Computed values

DFT (r2SCAN) run on In-Zn-O in the amorphous phase (In:Zn at. ratio 5:1), O atom (bonded to 3 In and 1 Zn; 3.03 Å from the defect) at an O vacancy (charge +2; the missing O was bonded to 3 In and 1 Zn; nearest metals Zn at 1.3 Å, In at 2.3 Å, In at 2.4 Å, In at 2.9 Å and Zn at 3.2 Å) (remark: not checked against measurements; a learned potential made the glass; includes a lasting rearrangement of the glass; without the cell's charged background, about 0.2 eV higher per unit of positive charge; with the core hole its sign may differ) finished: initial-state O 1s core-level shift (CLS) from the mean O binding energy in the defect-free film = 0.49 eV, initial-state oxygen 1s core-electron binding energy minus that of the same atom without the defect = 0.03 eV
DD-PBE0 on HSE06 geometries run on θ-Al2O3 (C2/m), Si on Al's site, charge 0, spin 1/2, on the Al site with 4 O at a mean 1.77 Å, about C1 symmetry, nucleus: Si with 4 O at 1.69 to 1.75 Å, part of the defect and with the most spin (remark: this charge is never the stable one) finished: net spin within the atom's Voronoi cell = 0.376 electrons
hybrid DFT (HSE06) run on ordered Hf0.5Zr0.5O2 (Pc), gallium incorporated on the hafnium sublattice next to lanthanum incorporated on the hafnium sublattice, polar orthorhombic phase, Hf and Zr in alternate (001) planes, charge -1, spin 1/2, about C1 symmetry, nucleus: Zr with 7 O at 2.05 to 2.24 Å, 2.24 Å from the atom with the most spin (remark: this charge is never the stable one) finished: e²qQ/h (⁹¹Zr) = -18.4 MHz, electric field gradient asymmetry parameter = 0.89, net spin within the atom's Voronoi cell = -0.015 electrons, local s-channel spin population (PAW-sphere projection) = -0.003 electrons, p-projected spin magnetization within the atom's PAW sphere = -0.001 electrons, d-orbital spin population in the atom's PAW sphere = -0.011 electrons
DFT (r2SCAN) run on amorphous In-Zn oxide (In:Zn = 1:5), O atom (bonded to 3 In; 3.70 Å from the defect) at two interstitial H from a split H2 (charge 0; as one H on metal and a hydroxyl; the metals nearest to either H are Zn at 1.6 Å, Zn at 2.4 Å, Zn at 2.5 Å, In at 2.6 Å and In at 2.7 Å) (remark: not checked against measurements; a learned potential made the glass; includes a lasting rearrangement of the glass; with the core hole its sign may differ) finished: initial-state O 1s core-level shift (CLS) from the mean O binding energy in the defect-free film = 0.21 eV, initial-state oxygen 1s core-electron binding energy minus that of the same atom without the defect = -0.11 eV
rev-vdW-DF2 run on the reaction CF2C(O)O* → CFC(O)O* + F* on Ir(100) (remark: this method missed its lab check) finished: E_TS − E_IS, with the adsorbed reactant as initial state = 0.64 eV
DD-PBE0 on HSE06 geometries run on rutile tin dioxide (P4_2/mnm), tantalum incorporated on the tin sublattice next to zinc incorporated on the tin sublattice, charge 0, spin 1/2, about Cs symmetry, nucleus: Ta with 6 O at 1.86 to 2.09 Å, part of the defect, 4.92 Å from the atom with the most spin finished: net spin within the atom's Voronoi cell = 0.000 electrons
hybrid DFT (HSE06) run on quartz (silica) (P3_221), sulfur incorporated on the oxygen sublattice next to tin incorporated on the silicon sublattice, charge -1, spin 1/2, about C1 symmetry, nucleus: Si with 4 O at 1.57 to 1.63 Å, 3.37 Å from the atom with the most spin finished: net spin within the atom's Voronoi cell = 0.002 electrons, local s-channel spin population (PAW-sphere projection) = 0.001 electrons, p-projected spin magnetization within the atom's PAW sphere = 0.001 electrons
hybrid DFT (HSE06) run on monoclinic hafnium oxide, barium incorporated on the hafnium sublattice next to titanium incorporated on the hafnium sublattice, most stable configuration of each charge state (remark: not checked against measurements) finished: min eig(P_ij), elastic dipole tensor, q = -2, E_F − E_VBM = 0 (positive for expansion) = 13.3 eV, elastic dipole tensor, middle principal component, q = -2, E_F at VBM, positive if the defect expands the lattice = 18.2 eV, P_max(q = -2, E_F = E_VBM), largest eigenvalue of the elastic dipole tensor (positive = expansion) = 36.7 eV
DFT (r2SCAN) run on InP (F-43m) at a substitutional Ga doping level of 6.1×10²⁰ cm⁻³ (In-site dopant fraction x = 3.12%), neutral dopants in a periodic supercell, lattice constants fixed at the undoped r2SCAN+rVV10 values, without SOC (remark: not checked against measurements) finished: VBM energy of the doped crystal relative to the pristine VBM, after alignment at the host cores = -0.007 eV, VBM spectral weight = 99 %, proportion of the VBM wavefunction residing on Ga = 0.5 %, shift of the conduction band minimum on doping, referenced to the host atomic cores = -0.031 eV, Bloch character retained by the conduction band edge = 99 %, CBM weight on Ga = 2.1 %
r²SCAN+rVV10 run on Hf2Si2O5N2 glass, reaction Hf-O + NH3 → Hf-NH2 + H-O of one molecule with one Hf-O bond, at one 2.24 Å Hf–O bond chosen for a low-energy transition state, attacked Hf bonded to 6 O, leaving O bonded to 1 Si and 2 Hf at 98° and 142° to that bond, in the product (remark: a learned potential made the glass; other bonds change too) finished: QTAIM charge of the attacked Hf center = 2.62 e, atoms-in-molecules (AIM) net charge of the leaving oxygen = -1.49 e, Bader charge of the nitrogen from the molecule = -1.46 e, Bader charge of the transferred hydrogen = 0.67 e
r²SCAN + one-dimensional multiphonon theory with HSE06 coupling run on zinc oxide, tellurium incorporated on the oxygen sublattice, total magnetic moment 0 μB for q = +2 and 1 μB for q = +1 (remark: one vibration describes it poorly; one charge would lose its carrier to a band; from an extrapolated curve; other routes probably dominate; such values missed their lab check badly, and real capture can be far faster) finished: electron capture cross section by direct multiphonon emission at room temperature for the defect in charge state +2 = 7.6e-16 cm²
r²SCAN+rVV10 with PBEsol's Born charges and ε∞ run on TiO2:In (rutile, 2 In_Ti + 1 V_O in 24 f.u.), energetically most favorable arrangement found, no external stress, P1 space group, axes of the rutile parent cell with a ≤ b, single-domain fixed-cell response at 0 K (remark: this method missed its lab check; the rutile cell can't hold a distortion that may lower it; the cell is polar, so this may be a frozen ferroelectric's response; undoped rutile TiO2 comes out much too soft) finished: avg. static dielectric constant κ = 200, total (electronic + ionic) dielectric constant along a = 176, b-axis static dielectric constant = 170, zero-frequency relative permittivity for E ∥ c = 253
LAK on r²SCAN geometries run on amorphous In-Ga-Zn oxide (In:Ga:Zn = 3:2:1), O atom (bonded to 2 In and 1 Ga; to 2 In and 2 Ga without the defect; 3.78 Å from the defect) at an O vacancy holding one H (charge -1; as H on metal; the missing O was bonded to 1 In, 2 Ga and 1 Zn; nearest metals Ga at 1.8 Å, Ga at 2.2 Å, In at 2.5 Å, Ga at 3.0 Å and Zn at 3.2 Å) (remark: such values missed their lab check; a learned potential made the glass; it may ionize in a larger cell; metals trap two of the electrons, and in HSE06 such forms are almost never as stable as charge +1; includes a lasting rearrangement of the glass) finished: ¹⁷O quadrupolar coupling constant C_Q = 4.52 MHz
HSE06 on r²SCAN geometries run on In-Zn-O in the amorphous phase (In:Zn at. ratio 1:1), In atom (bonded to 5 O; to 4 O without the defect; 2.53 Å from the defect) at an O vacancy holding two H (charge +2; as one H on metal and a hydroxyl; the missing O was bonded to 3 In; nearest metals In at 1.9 Å, In at 2.3 Å, In at 2.7 Å, Zn at 3.3 Å and Zn at 3.4 Å) (remark: such values missed their lab check, which had only other elements; a learned potential made the glass; includes a lasting rearrangement of the glass) finished: C_Q(¹¹⁵In) = -288 MHz
rev-vdW-DF2 run on isolated In adatom on a 1T-SnS2 monolayer (remark: the same calculation in r2SCAN+rVV10 missed its lab check on barriers) finished: adatom migration barrier for hopping in the most favorable direction = 0.120 eV
hybrid DFT (HSE06) run on N_O defect near the interface between amorphous Al2O3 and the amorphous InGa3Zn2O8 beneath it, 0.7 Å from interface 1 in a-Al2O3, coordinated by 3 Al (remark: one site in one model; a lower electronic state wasn't relaxed; includes a wider rearrangement of the stack; not converged with the cell's size; an unsure charge correction; its depth differs with its charge; this method missed its lab check) finished: effective electron correlation energy, U_eff, of the defect in charge state +4 = 1.17 eV, effective electron correlation energy, U_eff, of the defect in charge state +3 = -1.86 eV
hybrid DFT (HSE06) run on wurtzite GaN (P63mc), B on Ga's site next to Fe on Ga's site, charge -1, spin 2, about C1 symmetry, nucleus: Fe with 4 N at 2.04 to 2.08 Å, part of the defect and with the most spin finished: net spin within the atom's Voronoi cell = 3.647 electrons, local s-channel spin population (PAW-sphere projection) = 0.022 electrons, p-projected spin magnetization within the atom's PAW sphere = 0.063 electrons, d-orbital spin population in the atom's PAW sphere = 3.453 electrons
RPBE//rev-vdW-DF2 run on Al(N,N'-diisopropylacetamidinate)Cl2* → AlCl2* + N,N'-diisopropylacetamidinate* on Al-terminated NiAl(100), iPr-amd: N,N'-diisopropylacetamidinate (remark: this method puts whole depositions too far uphill) finished: Δ_rE for separately adsorbed species = -0.90 eV
RPBE on r²SCAN+rVV10 geometries run on one Nb atom on substrate-free monolayer 1H-WSe2 with a W-centred vacancy complex that includes all six Se neighbours, three from each face (remark: not checked against measurements; the top is a crossing of two electronic states; the empty opening is metastable; leaving the opening costs more) finished: barrier to cross the sheet from its landing position = 0.67 eV
TASK on r²SCAN geometries run on GaSb (F-43m) with Zn on 3.12% of the Ga sites (5.5×10²⁰ cm⁻³), periodic array of neutral dopants, at the undoped r2SCAN+rVV10 lattice, no spin-orbit coupling (remark: the same calculation in HSE06 missed its lab check) finished: calculated dopant-induced band-gap change ΔE_g between host-derived band edges = 0.004 eV
PBE0-D3(BJ)/SMD//B3LYP-D4 run on the aqueous cleavage of the Mo-O bond of MoO2(OH)-OMoO2OH (a cluster model of MoO3) by OH⁻, 1 further explicit water, etchant at 1 mol/L, hydrolysis (remark: this method missed its lab check; includes the metal's uptake of water; the metal may hold too few waters; with so few waters the separated reactants lie too high, so the etchant seems too reactive; forms with a further bridge, which can be much lower, were left out) finished: ΔG of the reactant complex vs. separated reactants (25 °C) = -120.1 kJ/mol, Gibbs energy of activation Δ‡G from separated reactants (molybdenum–oxygen bond cleavage, T = 25 °C) = -98.4 kJ/mol, G(product complex) − G(separated reactants) at 25 °C = -112.7 kJ/mol
DFT-PBEsol run on H transport along the coincidence interface of Cu(111) with TaN(0001) of WC type, Ta-terminated, 4:3 surface unit cells, twist angle 30°, in-plane strain in TaN of -0.6% and -0.6% (remark: the same calculation in r2SCAN missed its lab check; an idealized interface) finished: E_a along [-101], with any defect formation energy included = 0.47 eV, E_a along [1-21], with any defect formation energy included = 0.47 eV, activation energy in the easiest direction minus the bulk value = 0.07 eV, E_a,gb(min) − E_a,bulk + ΔE_seg = -0.50 eV
DFT-PBEsol run on ruthenium (P6_3/mmc), ordered Ge-for-Ru substitution (1 per 16 Ru sites), cell formula Ru15Ge, SG P-6m2, charge 0, tensile axis [0001], other σ_ij = 0 (remark: not checked against measurements; earlier instabilities weren't tested; the pure host has one before its peak) finished: ideal tensile strength (ITS, first local maximum in true stress) = 35.8 GPa, engineering strain corresponding to the ideal tensile strength = 11.2 %, relative change in ideal tensile strength (ITS) compared with the undoped material = -24.9 %
rev-vdW-DF2 run on chd adsorbed on Rh(111) precovered with 11.9 H per nm², 1.01 nm² cell, chd: 1,3-cyclohexadiene finished: q_Bader(ads) = -0.05 e, work-function difference between the surface with and without the adsorbate = -0.98 eV, harmonic ν_max of the adsorbate = 3026 1/cm
harmonic transition-state theory on optB88-vdW//rev-vdW-DF2 run on MoO2Cl2* + H* → MoO2Cl* + HCl* at the Si-terminated (110) facet of Mo3Si with 14.8 H per nm² already preadsorbed, lateral cell area: 1.35 nm² (remark: the same calculation in rev-vdW-DF2 missed its lab check on clean surfaces' barriers; the layer rearranges into a higher form than its reference, and a lower one may exist; an adsorbed state may be short-lived; may be too fast, as any rise to the separated fragments isn't counted) finished: log10 of the forward rate constant in s⁻¹ at 200 °C, per site at unit coverages = 3.2, log10 of the forward rate constant in s⁻¹ at 300 °C, per site at unit coverages = 5.1, log10 of the forward rate constant in s⁻¹ at 400 °C, per site at unit coverages = 6.4
DFT (r2SCAN) run on amorphous 4:1:1 indium-gallium-zinc oxide, O atom (bonded to 4 In; 3.46 Å from the defect) at interstitial H (charge -1; as a hydroxyl; nearest metals Zn at 2.4 Å, In at 2.5 Å, Zn at 2.7 Å, In at 2.8 Å and In at 3.0 Å) (remark: not checked against measurements; a learned potential made the glass; it may ionize in a larger cell; metals trap two of the electrons, and in HSE06 such forms are almost never as stable as charge +1; without the cell's charged background, about 0.2 eV higher per unit of positive charge; with the core hole its sign may differ) finished: initial-state O 1s core-level shift (CLS) from the mean O binding energy in the defect-free film = -0.24 eV, initial-state oxygen 1s core-electron binding energy minus that of the same atom without the defect = 0.01 eV
r²SCAN with HSE06 band edges run on zircon-type hafnium silicate, lead incorporated on the silicon sublattice, at the chemical-potential limit giving the lowest formation energy, Δμ(Pb) = -1.45 eV, Δμ(Si) = -7.1 eV (elemental references) (remark: not converged with the cell's size; not checked against measurements) finished: E_f(q = 0, E_F = E_VBM) = 3.91 eV, E_f(q = -1, E_F = E_VBM) = 8.11 eV, E_f(q = -2, E_F = E_VBM) = 12.38 eV, defect formation energy at mid-gap = 3.91 eV
r²SCAN+rVV10 run on monolayer-H-terminated 4H-SiC(000-1), one H per surface C atom, after adsorbing 1.0 O per nm², reaction 1/2 O2(g) → O(surface), A = 0.98 nm² per surface cell (remark: this method missed its lab check on metals; a rebuilt layer, which a real surface needn't reach; on the hexagonally stacked one of this polytype's two terraces) finished: mean reaction energy between zero coverage and this coverage = -1.81 eV
hybrid DFT (HSE06) run on interfacial N dangling bond backed by two Ga and one Al, with F added, in SiO2 on the polar faces of Al0.25Ga0.75N, 1.1 Å from the SiO2/N-face Al0.25Ga0.75N(000-1) interface (interface 2), on the Al0.25Ga0.75N side (remark: one site in one model; the passivant doesn't stay bonded at the defect; the defect moves or rebonds away from this site; this method missed its lab check) finished: isotropic part of the 14N hyperfine tensor at the atom with the largest spin, charge state -1 = 32.3 MHz
RPBE//rev-vdW-DF2 run on CH2 adsorbed on Mo(110) precovered with 1.1 PhMe per nm², lateral cell area: 1.75 nm² (remark: the same calculation in rev-vdW-DF2 missed its lab check on clean surfaces) finished: ΔE_f [CH4(g)/H2(g) reference] = 0.72 eV
TASK on r²SCAN+rVV10 geometries run on ferroelectric o-phase (Pca21) Hf0.5Zr0.5O2 (001) layer between two grounded W (110) contacts, 8 cation planes thick, ordered alloy, bcc W strained to fit the film, abrupt single-domain model, polarization counted from cubic fluorite, with 1/2 O removed for each outermost cation at its top interface, at the bottom electrode (remark: the same calculation in r2SCAN+rVV10 missed its lab check; includes any change in the interface's bonding) finished: switching-induced shift of the electron injection barrier (P away from minus toward the electrode) = -0.63 eV
ωB97M-V//ωB97X-D3(BJ) run on gaseous NiOCl2 finished: energy of the triplet relative to the quintet = 20.3 kJ/mol